DFT results

According to RPBE, a (010)-oriented BiNiO3 surface in P21/c has a RPBE adsorption energy of H of -1.53 eV, a *CH3 adsorption energy ΔE from RPBE of -0.21 eV and a ΔE(*H) − ΔE(*CH3) (GGA-RPBE) of -1.32 eV.
According to RPBE, a (110)-oriented Mg2CdTeSe2 surface in Cmc21 has a RPBE adsorption energy of H of 1.51 eV.
At the RPBE level, the (113) surface of TaWMo in Fmm2 (slab: large) shows a RPBE adsorption energy of H of -0.80 eV, a RPBE adsorption energy of N of -1.98 eV and a hydrogen adsorption energy minus nitrogen adsorption energy calculated with the RPBE functional of 1.18 eV.
At the RPBE level, the (010) surface of Cu2ZnSiSe3S in Pc shows a RPBE adsorption energy of H of 1.11 eV.
At the RPBE level, the (11-20) surface of Ta2Fe3Ga in P63/mmc shows a RPBE adsorption energy of H of -0.64 eV, a *CH3 adsorption energy ΔE from RPBE of 0.23 eV and a ΔE(*H) − ΔE(*CH3) (GGA-RPBE) of -0.87 eV.
According to RPBE, a (100)-oriented Ag2HgGeSe2S2 surface in C2 (remark: relaxed again to a volume 11% larger than its try's) has a RPBE adsorption energy of H of 0.74 eV.
At the RPBE level, a (001)-oriented Mn2Pd3 surface in I4/mmm shows a RPBE adsorption energy of H of -0.08 eV, a RPBE adsorption energy of S of -1.073 eV and a hydrogen adsorption energy minus sulfur adsorption energy calculated with the RPBE functional of 0.99 eV.
According to RPBE, a (121)-oriented Ag4Ge surface in I4/m has a RPBE adsorption energy of H of 0.28 eV.
According to RPBE, the (001) surface of Ca5Zn3 in I4/mcm has a RPBE adsorption energy of H of -0.42 eV.
At the RPBE level, the (0001) surface of kotulskite (PdTe) in P63/mmc (slab: large) shows a RPBE adsorption energy of H of 0.31 eV, a RPBE adsorption energy of S of 0.01 eV and a hydrogen adsorption energy minus sulfur adsorption energy calculated with the RPBE functional of 0.30 eV.
At the RPBE level, the (10-12) surface of LaPdP in P63/mmc shows a RPBE adsorption energy of H of -0.50 eV.
According to RPBE, a (011)-oriented CoGa2 surface in Fddd (slab: large) has a RPBE adsorption energy of H of -0.22 eV, a RPBE adsorption energy of S of -0.94 eV and a hydrogen adsorption energy minus sulfur adsorption energy calculated with the RPBE functional of 0.72 eV.